Calculations on cubic Laves phase ZrCo2 (uniaxial [001] strain of -0.8%) with MS2 yield a density of states within about 0.2 eV of the Fermi level of 1.240 states/eV per atom, an energy relative to the unstrained cell of 0.586 meV/atom and a uniaxial stress, positive in tension of -1.740 GPa.
Calculations on AgAuSe2 in C2/m (on the lattice of AgAuS2) with r²SCAN+SOC yield a density of states within about 0.2 eV of the Fermi level of 0.118 states/eV per atom.
Calculations on Hf2Zr2O in P-3m1 with rMS-RPBEl yield a density of states within about 0.2 eV of the Fermi level of 0.773 states/eV per atom.
With optPBE-vdW, we obtain for Sc2RhZn in #225 a density of states within about 0.2 eV of the Fermi level of 0.643 states/eV per atom and a mean Fermi velocity of 5.086 10⁵ m/s.